First-principles data

The (100) surface of CsCdInP2 [C2/m] (6.8 Å thick layer) was studied in MACE-MPA-0+D3(BJ) (machine-learned potential), where its specific surface energy equals 0.4 J m-2. The (100) surface of La3AlO [Cmcm] (7.6 Å thick layer) was studied in MS-PBEl, where its average DOS within approximately ±0.2 eV of the Fermi level equals 1.072 states/eV per atom. Within SG4, YLuN2 [P-3m1] is found to have a formation energy from the elements of -1.8 eV atom⁻¹. The (110) surface of ScPdCuSn [F-43m] (4.5 Å thick layer) was studied in r²SCAN, where its work function equals 3.9 eV. Within rVV10, a sheet of VSnPtS6 [Cm] (2 monolayers) is found to have a work function of 6.1 eV. The (11-20) surface of BaBePH [P3m1] (6.0 Å film) was studied in HISS, where its calculated minimum direct band gap equals 2.340 eV. As substituting for Se in NaSe [P63/mmc] (1 in 16) was studied in PBEsol, where its total magnetic moment per cell equals 1 μB and its largest on-site spin moment equals 0.287 μB. Within r²SCAN, Si substituting for Ga in SrMnGa2Ge [P2/m] (1 in 12) (remark: doubtful) is found to have an average DOS within approximately ±0.4 eV of the Fermi level of 0.387 states/eV per atom, a DOS spin polarization near EF of 7.84 %, a total magnetic moment per cell of 3.646 μB and a largest on-site spin moment of 2.537 μB.